crystal; space group; case; method; lattice constant a [Å]; lattice constant b [Å]; lattice constant c [Å]; density [g/cm³]; mean distance to the nearest neighbour [Å]; shortest distance from Al to its first shell of neighbours [Å]
Mg12Ag2AlGa; Cmmm, #65; -1% (001) biaxial strain; PBEsol; 6.357; 15.76; 6.481; 3.091; 2.929; 2.886